First-principles data

PBEsol+DMFT predicts that TiW₃ [P4/nmm, no. 129] has a largest long-lived d-shell local moment in the paramagnetic state of 0.245 μ_B, a largest instantaneous d-electron local moment of 1.637 μ_B and a mass enhancement factor of 1.118. PBEsol+DMFT gives LiNiH3 [Pm-3m] a largest long-lived d-shell local moment in the paramagnetic state of 0.047 μ_B, a largest instantaneous d-electron local moment of 0.955 μ_B and a mass enhancement factor of 1.192. PBEsol+DMFT gives MnIr2 [Cmmm] (+2.4% uniaxial strain along [010]) a largest long-lived d-shell local moment in the paramagnetic state of 2.708 μ_B and a largest instantaneous d-electron local moment of 3.157 μ_B. PBEsol+DMFT predicts that manganese aluminum boride MAB phase has a largest long-lived d-shell local moment in the paramagnetic state of 0.489 μ_B, a largest instantaneous d-electron local moment of 1.874 μ_B and a mass enhancement factor of 1.647.